Calculated properties

PBEsol gives Pd₄Au₃ [R3̄m] a V/N of 15.6 A^3/atom. HSE06 predicts that ZrTeSe [P2₁/m] has a calculated VBM–CBM gap of 0.27 eV.